First-principles data

CuNbHf [P4/nmm, #129] | PET-OMat-S (machine-learned potential) (remark: without LO-TO splitting) | ω_max(Γ) 221 1/cm
ZnCdO2 [R3m, #160] | r2SCAN (remark: without LO-TO splitting) | ω_max(Γ) 577 1/cm
MgGeP2O8 [C2/m], +1% uniaxial strain along [001] | r2SCAN+D3(BJ) (remark: without LO-TO splitting) | ω_max(Γ) 1254 1/cm
V2Ru3Ir3 [P-6m2] | PBEsol (remark: without LO-TO splitting) | ω_max(Γ) 244 1/cm